Computed values

[revPBE0] LuHBrI (space group P3m1) (remark: doubtful: it includes the strain energy of another functional's geometry): relative energy taking the P-3m1 atomic ordering with 10% unlike-species pairs as zero = 0.147 meV/atom